Calculated properties

Pb4Sn4SeS5Te2 in Fmm2 by BEEF-vdW -> atomic volume 30.0 Å³ per atom
ZnIn5Ga4 in C2/m by PET-OMat-S (machine-learned potential) (remark: doubtful: it relaxed to a cell whose proportions differ from the given one's by over 8%) -> atomic volume 23.4 Å³ per atom
Nb3W in P4/mmm by DFT-PBEsol -> atomic volume 16.9 Å³ per atom
TaNbRh6Co6Al2 in Imm2 by r²SCAN+rVV10 -> atomic volume 12.7 Å³ per atom